orthorhombic ZrTiN₂O [Fmm2] by HISS (remark: doubtful: it includes the strain energy of another functional's geometry) => ΔE_mix vs. I4/mmm Zr₂N₂O and I4/mmm Ti₂N₂O 35.17 meV atom⁻¹